- gas-phase reaction Ta(OH)F4 + H2O → Ta(OH)2F3 + HF: r²SCAN-D4//ωB97X-D3(BJ) (remark: the same calculation in ωB97M-V missed its lab check on transition metals' reaction enthalpies) reaction enthalpy at 298 K 34.6 kJ/mol
- pristine rutile TiO2(110), reaction Ti* + TaF5(g) → [1 Ta in Ti's place, with 1 F adsorbed]* + TiF4(g) at a top Ti atom (originally bonded to 5 O), surface area of 1.15 nm² per cell: r²SCAN+rVV10 (remark: not checked against measurements; sensitive to the slab's thickness) reaction energy of the conversion -0.75 eV
- MgO, (Ti_{Mg}–Va_{Mg}) defect complex, net charge 0 e: DFT-r2SCAN (remark: such values missed their lab check, which had only other elements) initial-state Mg 2p binding-energy shift from the perfect crystal (mean over 4 atoms 3.8 Å from the defect's centre) -0.25 eV, initial-state Mg 2p binding-energy shift from the perfect crystal (one atom 4.3 Å from the defect's centre) -0.26 eV
- aqueous reaction Si(NH2)2(OH)-NH2 + HF + HCl (Si–N cleavage, silicon nitride cluster model), 3 additional explicit water molecules, 1 M preassociated etchant, associative pathway: ωB97M-V/SMD//B3LYP-D4 (remark: this method missed its lab check; ωB97M-V's Si-N barriers are far below those from measured etch rates) gas-phase electronic part of the Gibbs energy barrier at 25 °C -30.4 kJ/mol, continuum solvation part of the Gibbs energy barrier at 25 °C 76.6 kJ/mol, zero-point part of the Gibbs energy barrier at 25 °C -8.3 kJ/mol, thermal enthalpy part of the Gibbs energy barrier at 25 °C 0.9 kJ/mol, entropic (-TΔS) part of the Gibbs energy barrier at 25 °C -2.5 kJ/mol
- vacant O site near the interface of the ZrO2/SiO2 stack on the (001) face of Si, 0.1 Å into amorphous ZrO2 from interface 3 (the second SiO2/ZrO2 interface), site bonded to 1 Si + 2 Zr: DFT-HSE06 (remark: one site in one model; this method missed its lab check) isotropic Zr-91 hyperfine coupling of the atom with the most spin (charge state +1) -25.8 MHz
- silver diffusion along the Σ11 (113)[1-10] symmetric tilt grain boundary in face-centered cubic iridium: DFT-PBEsol (remark: the same calculation in r2SCAN missed its lab check) activation energy including any defect formation (along [1-10]) 3.02 eV, activation energy including any defect formation (along [33-2]) 4.09 eV, activation energy in the easiest direction minus the bulk's -1.39 eV, activation energy in the easiest direction minus the bulk's, plus the segregation energy -1.82 eV
- Ti (space group P63/mmc, no. 194), suspended (10-10)-oriented film, 0.76 nm in thickness,, 6-atomic-layer slab, Ti-terminated on both sides with an unrelaxed first interlayer spacing of 0.85 Å: PBEsol on rescaled r²SCAN geometries (remark: this method missed its lab check on elements' work functions; the relaxation wasn't fully converged) work function 3.91 eV
- monoclinic ZrO2, (C_{O}–Sr_{Zr}) defect complex, charge +1, spin 1/2, on the O site with 3 Zr at a mean 2.09 Å, about C1 symmetry, nucleus: O with 4 Zr at 2.09 to 2.35 Å, 2.58 Å from the atom with the most spin: r²SCAN on HSE06 geometries (remark: this charge is never the stable one; in a test radical the isotropic part was over 25% off the all-electron value) isotropic ¹⁷O hyperfine coupling a -4.89 MHz, axial ¹⁷O hyperfine coupling b (A∥ = a + 2b) -2.64 MHz